Within r2SCAN on HSE06 geometries, Ge on Al's site next to S on N's site in wurtzite AlN in P63mc (charge +1, spin 1/2, about Cs symmetry, nucleus: N with 3 Al at 1.89 to 1.91 Å and 1 Ge at 1.91 Å, 1.91 Å from the atom with the most spin) (remark: this charge is never the stable one) is found to have a quadrupolar coupling constant C_Q for nitrogen-14 of 1.75 MHz and a ∫(ρ↑ − ρ↓) dV over the atom's Voronoi cell of 0.098 electrons.